Calculated properties

OH-terminated α-cristobalite SiO2(101) with 4.9 single Si-OH groups per nm², band of the O-C stretch of CH3 bonded to O (the 3rd highest in wavenumber of 3 such; one mode per cell) at the reacting site before the step O-Hf(OMe)3* + H2O → O-Hf(OH)(OMe)2* + MeOH (earlier: Hf(OMe)4 monomer binds at O-H and loses OMe as MeOH), 1.6 nm² cell | PBEsol (remark: such values missed their lab check in r2SCAN+rVV10) | harmonic wavenumber 1067 cm-1